r²SCAN-D4//ωB97X-D3(BJ) gives gaseous MnBr(CO) (name: bromo(carbonyl)manganese) (remark: not checked against measurements) a vertical ionization energy of 7.75 eV, an adiabatic ionization energy of 7.43 eV and a vertical electron affinity of 1.19 eV.
HSE06 on r²SCAN geometries predicts that the N PKA in Si3N4 (β-phase Si3N4, 46.9 eV primary knock-on atom from a site off the C_3 axes, 3-fold coordinated by Si, 182-atom simulation cell at 0 K, launched roughly 3° off the direction that compresses one of its bonds, 3° from head-on with a bonded neighbour, 90° to the c-axis, aimed to miss the Si atom 1.7 Å ahead by 0.1 Å, one run) (remark: not checked against measurements) has an energy stored in the relaxed damage of 10.11 eV.
ωB97X-D3(BJ) predicts that gaseous Ir(PF3)3⁺ (singlet, cation of: tris(trifluorophosphine)iridium) has a shortest Ir-P distance (center to ligand) of 2.110 Å, a longest Ir-P distance (center to ligand) of 2.279 Å, a smallest P-Ir-P angle of 90 degrees and a largest P-Ir-P angle of 177 degrees.
r²SCAN gives a Zn atom (neighbours O at 1.97, 1.98 and 1.99 Å; H at 1.63 Å; nearest metal Zn at 2.87 Å; 1.63 Å from the defect) at interstitial H (charge -1; as H on metal; nearest metals Zn at 1.6 Å, Zn at 1.7 Å, Zn at 2.6 Å, Zn at 2.6 Å and Zn at 2.8 Å) in amorphous In-Zn mixed oxide with a molar In-to-Zn ratio of 1:3 (remark: such values missed their lab check; a learned potential made the glass; usually not the lowest form at this charge; includes a lasting rearrangement of the glass) a quadrupole coupling C_Q of ⁶⁷Zn of 15.9 MHz and a field-gradient asymmetry η of 0.39.
ωB97X-D3(BJ) gives gaseous InMe(NMe2)⁺ (singlet, cation of: (dimethylamido)(methyl)indium) a In-C distance (center to ligand) of 2.073 Å, a In-N distance of 1.930 Å and a C-In-N angle of 180 degrees.
PBEsol ΔSCF on r²SCAN+rVV10 geometries predicts that an O atom (bonded to C and Si; accepting an H bond from O) of intact adsorbed (3-aminopropyl)triethoxysilane on surface-hydroxylated m-HfO2(-111) (2.3 OH_t and 2.3 OH_br per nm²) (surface coverage 0.76 nm⁻²) (remark: its lab check passed, but had no case like this; partly dissociated, with a bond stretched by over 18%; a bond of the surface opens) has a core-level O 1s binding energy (from the vacuum level of the adsorbate-free surface, calibrated to one measured line) of 536.98 eV and a core-level O 1s binding-energy shift (relative to the substrate's own line) of 1.63 eV.
transition-state theory on ωB97M-V//r²SCAN+rVV10 gives the reaction O-H* + SiMe3Cl → O-SiMe3* + HCl (first ligand exchange) on hydroxylated (101) surface of α-cristobalite SiO2, 4.9 OH nm⁻², all single silanols (lateral cell area of 1.63 nm²) (remark: r2SCAN+rVV10 missed its lab check on barriers) a log10 of the rate of crossing the barrier in s⁻¹ (from the gas at 1 Torr, per free site, 100 °C) of -7.1, a log10 of the rate of crossing the barrier in s⁻¹ (from the gas at 1 Torr, per free site, 200 °C) of -5.6, a log10 of the rate of crossing the barrier in s⁻¹ (from the gas at 1 Torr, per free site, 300 °C) of -4.5, a log10 of the rate of crossing the barrier in s⁻¹ (from the gas at 1 Torr, per free site, 400 °C) of -3.8, a log10 of the rate constant of crossing the barrier in s⁻¹ (from the adsorbed state, 100 °C) of -2.6 and a log10 of the rate constant of crossing the barrier in s⁻¹ (from the adsorbed state, 200 °C) of 0.4.
r²SCAN+rVV10//rev-vdW-DF2 predicts that the reaction CH3CH(a) → CH2CH(a) + H(a) on δ-Ni2Si(100), Ni termination, b < a < c axis convention (remark: not checked against measurements) has a reaction energy (each species adsorbed separately) of -0.12 eV.
ωB97M-V/C-PCM//B3LYP-D4 gives the aqueous cleavage of the Si-Si bond of Si(OH)3-SiH2OH (a cluster model of silicon) by F⁻ (3 further explicit waters, etchant at 1 mol/L, associative path) (remark: this method missed its lab check; a lower path may exist) a Gibbs energy barrier at 25 °C (largest rise from the reactants or any minimum reached first) of 44.9 kJ/mol and a log10 of the Eyring rate per bond in s⁻¹ (25 °C, 1 mol/L of etchant) of 4.9.
r²SCAN-D4//ωB97X-D3(BJ) gives the gas-phase dissociative ionization e⁻ + TaCl2Br → TaCl2⁺ + Br + 2 e⁻ (remark: not checked against measurements; a ground state's spin is unsure) a thermochemical threshold energy at 0 K of 11.85 eV.
optB88-vdW//r²SCAN+rVV10 predicts that the reaction MoCl5 → MoCl5* (between the inhibitors) at a full inhibitor layer of 1-octanethiol (bound by OctSH → C8H17S* + ½ H2; 5.9 per nm²), less one molecule per cell, on bare Mo(110) (1.54 nm² cell) (remark: not checked against measurements; the adsorbed precursor is ionized, so this holds only at about one per cell; the inhibitors move aside, over an unknown barrier; the reference layer relaxed to a lower form; the top may be a constrained point on the way into the layer) has an activation barrier (from the adsorbed state) of 1.12 eV.
rev-vdW-DF2//r²SCAN+rVV10 predicts that the reaction NMe3 → C3H8N* + H* (by C-H scission, on the surface's metal atoms; NMe3 = trimethylamine) on bare TiN(100) surface (slab cell with a surface area of 1.16 nm²) (remark: r2SCAN+rVV10 missed its lab check on barriers) has an activation barrier (from the adsorbed state) of 1.89 eV and a transition-state energy (relative to the separated reactants) of 0.92 eV.
HSE06 on r²SCAN geometries predicts that an O atom (bonded to 2 Ga and 2 Zn at 1.90 to 2.12 Å) in amorphous Ga-Zn mixed oxide with a molar Ga-to-Zn ratio of 2:1 (quenched, defect-free, sample ID 1) (remark: such values missed their lab check; a learned potential made the glass) has a quadrupole coupling C_Q of ¹⁷O of -2.43 MHz.
LAK on r²SCAN geometries gives an In atom (bonded to 6 O; to 5 O without the defect; 2.87 Å from the defect) at interstitial H (charge -1; as a hydroxyl; nearest metals Ga at 2.5 Å, Zn at 2.6 Å, Zn at 2.7 Å, In at 2.7 Å and Zn at 2.8 Å) in amorphous InGaZnO4 generated with a cooling rate of 270 K/ps (remark: such values missed their lab check, which had only other elements; a learned potential made the glass; it may ionize in a larger cell; metals trap two of the electrons, and in HSE06 such forms are almost never as stable as charge +1; includes a lasting rearrangement of the glass) a quadrupole coupling C_Q of ¹¹⁵In of 265 MHz.
r²SCAN+rVV10 predicts that layered hexagonal (held flat) ZnO with Sr on 4.17% of the cation sites (stress-free, one quasi-random Zn46Sr2O48 cell) has a volume per cation site of 23.02 Å³ and a c/a ratio of 1.306.
HSE predicts that P on As's site in free-standing monolayer arsenene (buckled honeycomb) (remark: not checked against measurements) has a formation energy when neutral (from black P and solid As) of 0.13 eV and a formation energy when neutral (with As from the monolayer itself and the rest from the elements) of 0.10 eV.